* Y₃ScIn₂N₆ (Pmmm, #47): DFT-r2SCAN (remark: doubtful: it includes the strain energy of another functional's geometry) energy of mixing from Sc2InN3 and Y2InN3 in the Pmmm structure 27.31 meV/atom